CaNb2S6 [Pbcn] was studied in DFT-r2SCAN, where its enthalpy of formation equals -1.26 eV per atom.
Within DFT-r2SCAN, Mn2RhPt [Pmmm] is found to have an enthalpy of formation of -0.59 eV per atom.
Within DFT-HSE06, K9Co7O16 [P2] is found to have an enthalpy of formation of -1.36 eV per atom.
Tl2SeS [P4/mbm] was studied in HSE06+D3, where its enthalpy of formation equals -0.31 eV per atom.
Within r²SCAN+U+rVV10, FeTiSnO6 [P4_2nm] is found to have an enthalpy of formation of -2.12 eV per atom.
Mg3MnScN4 [P2/c] was studied in DFT-r2SCAN, where its enthalpy of formation equals -1.08 eV per atom.
Within r²SCAN+U, V2(PO4)F [I41/amd] is found to have an enthalpy of formation of -2.56 eV per atom.
Within DFT-r2SCAN, MnRuAs [P-62m] is found to have an enthalpy of formation of -0.39 eV per atom.
AlRuO3 [Pc] was studied in DFT-r2SCAN, where its enthalpy of formation equals -2.11 eV per atom.
Within r²SCAN+rVV10, TiP3N6 [Pca2_1] is found to have an enthalpy of formation of -0.83 eV per atom.
Bi2Ga4O8(O2) [P2_12_12] was studied in r²SCAN+rVV10, where its enthalpy of formation equals -1.74 eV per atom.
AuSbF2 [Cmcm] was studied in DFT-r2SCAN, where its enthalpy of formation equals -1.46 eV per atom.
Within DFT-r2SCAN, Y10NiAl3 [P6_3/mmc] is found to have an enthalpy of formation of -0.28 eV per atom.
Ba2PaVO6 [Fm-3m] was studied in DFT-HSE06, where its enthalpy of formation equals -3.26 eV per atom.
LiHf2O3(BO3) [P2_1/c] was studied in DFT-r2SCAN, where its enthalpy of formation equals -3.26 eV per atom.
MgIn2SiN4 [P2_1/c] was studied in DFT-r2SCAN, where its enthalpy of formation equals -0.68 eV per atom.
Pd3Ge [Cmcm] was studied in DFT-r2SCAN, where its enthalpy of formation equals -0.40 eV per atom.
HfO(CO3) [Pbca] was studied in r²SCAN+rVV10, where its enthalpy of formation equals -2.62 eV per atom.
Mn3GaSiTe6 [P31c] was studied in DFT-r2SCAN, where its enthalpy of formation equals -0.38 eV per atom.
Within r²SCAN+rVV10, SiSe (silicon monoselenide) [P4_2/ncm] is found to have an enthalpy of formation of -0.35 eV per atom.
PaOs3B [P6_3/mmc] was studied in DFT-r2SCAN, where its enthalpy of formation equals -0.31 eV per atom.
Within DFT-r2SCAN, Ca2La3Ge5 [P2_1/c] is found to have an enthalpy of formation of -0.86 eV per atom.
Hg3BeS4 [Pmn21] was studied in DFT-r2SCAN, where its enthalpy of formation equals -0.44 eV per atom.
Sr3ScInSb4 [P2/m] was studied in DFT-r2SCAN, where its enthalpy of formation equals -1.03 eV per atom.
Within r²SCAN+rVV10, InSn2Sb [R3m] is found to have an enthalpy of formation of -0.08 eV per atom.
Within DFT-r2SCAN, MnFe2S4 [Pmn2_1] is found to have an enthalpy of formation of -0.67 eV per atom.
SrMn3HfN5 [Pmmn] was studied in DFT-r2SCAN, where its enthalpy of formation equals -0.97 eV per atom.
SnOS [R-3m] was studied in r²SCAN+rVV10, where its enthalpy of formation equals -1.07 eV per atom.
Within r²SCAN+rVV10, Ni3Ga2Sb4 [I-42m] is found to have an enthalpy of formation of -0.07 eV per atom.
BaAlRhO4 [P2/c] was studied in DFT-r2SCAN, where its enthalpy of formation equals -2.39 eV per atom.
In the lab, Li2HfO3 (C2/c) shows a formation enthalpy of -1774 kJ/mol (monoclinic, 298 K). Within DFT-r2SCAN, Li2HfO3 [C2/c] is found to have an enthalpy of formation of -3.01 eV per atom.
Nb7Ru5In6Sn9 [Pmm2] (NSP calculation) was studied in DFT-r2SCAN, where its enthalpy of formation equals -0.07 eV per atom.